{"formula": "HgS₃Zn₂", "sg": "Fdd2", "xc": "r2SCAN", "electron density-of-states effective mass [m₀]": 0.16, "effective density of states for electrons at T = 300 K [cm^-3]": 1.6e+18, "CB1–CB2 separation [eV]": 1.35, "effective mass of holes [m₀]": 0.82, "valence-band density-of-states effective mass [m₀]": 1.6, "effective density of states at the valence band edge at 300 K [cm^-3]": 5.1e+19}
{"formula": "olivine AsLiNiO₄", "xc": "r2SCAN+U", "electron density-of-states effective mass [m₀]": 0.47, "effective density of states for electrons at T = 300 K [cm^-3]": 8.2e+18, "energy separation to the next conduction band of the same spin [eV]": 0.59, "effective mass of holes [m₀]": 9.4, "valence-band density-of-states effective mass [m₀]": 14, "effective density of states at the valence band edge at 300 K [cm^-3]": 1.3e+21}
{"formula": "Sr2Ag2ZrS5", "sg": "C2/m", "xc": "r2SCAN", "electron density-of-states effective mass [m₀]": 0.85, "effective density of states for electrons at T = 300 K [cm^-3]": 2e+19, "CB1–CB2 separation [eV]": 1.39, "effective mass of holes [m₀]": 0.64, "valence-band density-of-states effective mass [m₀]": 0.76, "effective density of states at the valence band edge at 300 K [cm^-3]": 1.7e+19}
{"formula": "Cr₂Na₃PdSe₆", "sg": "C2/m", "xc": "r2SCAN", "electron density-of-states effective mass [m₀]": 1.7, "effective density of states for electrons at T = 300 K [cm^-3]": 5.6e+19, "energy separation to the next conduction band of the same spin [eV]": 0.15, "ΔE from CBM to opposite-spin CBM [eV]": 0.01, "effective mass of holes [m₀]": 1.4, "valence-band density-of-states effective mass [m₀]": 1.6}
{"formula": "BaCa₂Cl₈Mg", "sg": "P2/m", "xc": "r2SCAN+rVV10", "electron density-of-states effective mass [m₀]": 0.58, "effective density of states for electrons at T = 300 K [cm^-3]": 1.1e+19, "CB1–CB2 separation [eV]": 0.41, "effective mass of holes [m₀]": 6.2, "valence-band density-of-states effective mass [m₀]": 9.1, "effective density of states at the valence band edge at 300 K [cm^-3]": 6.9e+20}
{"formula": "Pu₂Rb₃Te₆Y", "sg": "C2/m", "xc": "r2SCAN+rVV10", "electron density-of-states effective mass [m₀]": 12, "effective density of states for electrons at T = 300 K [cm^-3]": 1.1e+21, "energy separation to the next conduction band of the same spin [eV]": 0.01, "effective mass of holes [m₀]": 0.79, "valence-band density-of-states effective mass [m₀]": 0.99, "effective density of states at the valence band edge at 300 K [cm^-3]": 2.5e+19}
{"formula": "Pd₃Rb₂S₆U", "sg": "Fmmm", "xc": "r2SCAN", "electron density-of-states effective mass [m₀]": 2.2, "effective density of states for electrons at T = 300 K [cm^-3]": 8e+19, "energy separation to the next conduction band of the same spin [eV]": 0.12, "ΔE from CBM to opposite-spin CBM [eV]": 0.38, "effective mass of holes [m₀]": 3.1, "valence-band density-of-states effective mass [m₀]": 1.6}
{"formula": "F₅FrK₄", "sg": "C2/m", "xc": "r2SCAN", "electron density-of-states effective mass [m₀]": 0.48, "effective density of states for electrons at T = 300 K [cm^-3]": 8.3e+18, "CB1–CB2 separation [eV]": 1.37, "effective mass of holes [m₀]": 41, "valence-band density-of-states effective mass [m₀]": 23, "effective density of states at the valence band edge at 300 K [cm^-3]": 2.8e+21}